r²SCAN-D4//ωB97X-D3(BJ) predicts that the product complex of the gas-phase protolysis ZrF4 + HI → ZrF3I + HF (singlet) (remark: not checked against measurements) has a relative enthalpy at 298 K (vs. separated reactants) of 0.8 kJ/mol. LAK on r²SCAN geometries gives a Ga atom (bonded to 4 O; 3.31 Å from the defect) at interstitial H (charge +1; as a hydroxyl; nearest metals Zn at 2.3 Å, Zn at 2.3 Å, Zn at 2.6 Å, Zn at 2.6 Å and In at 2.8 Å) in amorphous InGaZnO4 (remark: such values missed their lab check; a learned potential made the glass; the sign means little, as η is near 1) a gallium-71 quadrupolar coupling C_Q of -14.2 MHz. RPBE-D3//r²SCAN+rVV10 predicts that HfCl₄ on the SrO-terminated, hydroxylated tetragonal SrTiO₃(001) surface (3.3 nm⁻² OH bridging two Sr atoms, 3.3 nm⁻² lattice OH) (intact molecule, surface coverage 0.83 nm^-2) (remark: not checked against measurements; the real surface's reconstruction is left out; the surface is metastable, as it has a lower form; a bond of the surface opens) has an adsorption energy (negative if bound) of -3.31 eV. rev-vdW-DF2//r²SCAN+rVV10 gives the reaction Hf(NEtMe)4 → C12H31HfN4* + H* (by C-H scission; Hf(NEtMe)4 = tetrakis(ethylmethylamido)hafnium) at a full inhibitor layer of acetylacetone (enol) (bound by Hacac → C5H7O2* + ½ H2; 2.7 per nm²), less one molecule per cell, on bare Cu(111) (1.48 nm² cell) (remark: not checked against measurements; from a constrained structure, not a true saddle; the inhibitors move aside, over an unknown barrier) a TS energy relative to separated reactants of 0.15 eV, an Ea from the adsorbed state of 1.12 eV and an ETS(inhibited) − ETS(uninhibited), each at its best site of 0.91 eV. r2SCAN meta-GGA gives a random fcc Ag0.5Pd0.5 alloy a ⟨q_Bader(Ag)⟩ of 0.11 e and a ⟨q_Bader(Pd)⟩ of -0.11 e. r²SCAN+rVV10 predicts that monoclinic P21/c HfO₂ with 12.5% cation-site Y doping and 3.12% of O sites vacant for charge compensation (in-plane cell vectors of the polar phase's (001) plane scaled by 0% biaxial strain, own orientation of lowest energy, one special quasi-random Hf₂₈Y₄O₆₂ cell) has a mean Born dynamical charge of Y of 3.91 e, a mean Born dynamical charge of Hf of 5.06 e and a mean Born dynamical charge of O of -2.54 e. transition-state theory on rev-vdW-DF2//r²SCAN+rVV10 gives the reaction [CH3O3S]* + MoCl5 → Cl* + [CH3O3S]MoCl4 at a full inhibitor layer of methanesulfonic acid (bound by MeSO3H + NH2* → CH3SO3* + NH3; 3.4 per nm²), less one molecule per cell, on amorphous Si₃N₄ film surface with NH₂ and NH site densities of 4.3 and 4.3 nm⁻², respectively (in-plane cell area 1.16 nm², pressure of the gas 10 Pa) (remark: not checked against measurements; from a constrained structure, not a true saddle; its edge-sharing tetrahedra may be unusually reactive; one patch of a glass that a learned potential made; the slab has a lower form; with estimated vibrations) a log k (base 10, k in s⁻¹) for the surface reaction from the adsorbed state at 400 °C of -8.8. harmonic transition-state theory on optB88-vdW//rev-vdW-DF2 predicts that the reaction (CH3)3CN* → CH3C(CH2)(CH3)N* + H* on Si-terminated Mo3Si(110) (remark: the same calculation in rev-vdW-DF2 missed its lab check on barriers) has a log10(kf/s⁻¹) at 200 °C of -1.3, a log10(kf/s⁻¹) at 300 °C of 1.1, a log10(kf/s⁻¹) at 400 °C of 2.8 and a base-10 logarithm of the per-site reverse rate constant in s⁻¹ at 300 °C and unit coverages of 4.2.